{"compound": "MoSi2", "space_group": "I4/mmm", "system": "cleavage through a sheet of F on Si sites in the (001) plane, C11b structure, 2.44 F per nm² or 1 per 4 primitive cells of the plane, neutral cell, cut between atomic planes 1.33 Å apart, with Si outermost on both sides", "method": "r2SCAN", "remark": "not checked against measurements", "change in unrelaxed cleavage energy per F atom with respect to the pristine crystal [eV]": -2.27, "critical cleavage stress σ_c for rigid separation [GPa]": 30.4, "peak traction change Δσ_max/σ_max,0 relative to the pure crystal [%]": -14.0}